## zinc germanium dinitride (ZnGeN<sub>2</sub>) in R3m
SevenNet-0 (machine-learned potential) results
heat of formation: -0.1 eV per atom

## orthorhombic molybdenum digermanide
DFT-LDA results
remark: doubtful: it includes the strain energy of another functional's geometry
heat of formation: -0.2 eV per atom